Within r2SCANh, YHf6N9 in R-3 is found to have a theoretical band gap of 2.61 eV.
Within HSE06, VP2O7 in P-1 is found to have a theoretical band gap of 2.59 eV.